DFT results

r2SCAN-D4/SMD//B3LYP-D4 predicts that the aqueous cleavage of the Ga-P bond of Ga(OH)2(H2O)-PH2 (a cluster model of GaP) by HF (1 further explicit water, etchant at 1 mol/L, a path on which the metal first binds the new group) (remark: this method missed its lab check; includes the metal's uptake of water; the metal may hold too few waters) has a Gibbs free energy of the second intermediate (bond intact, new non-water ligand on the metal) relative to the separated reactants at 25 °C of -18.5 kJ mol⁻¹.